When the (11-20) surface of wurtzite AlAs [P63mc] (6.0 Å film) is calculated with DFT (r2SCAN), the computed lowest direct band-gap energy E$_{dir}$ is 1.700 eV. In experiments on bulk AlAs (zinc blende, F-43m), the smallest direct gap is 3.03 eV (300 K). We ran HISS on a (100) slab of FrRb$_2$TaTe$_4$ [I-42m, No. 121] (8.7 Å thick film) and found that its computed lowest direct band-gap energy E$_{dir}$ is 2.328 eV.